DFT results

V$_3$TaSe$_{10}$ (Pm) | HSE06+D3 | average distance d$_{avg}$ from Ta to the 5 nearest atoms 2.493 Å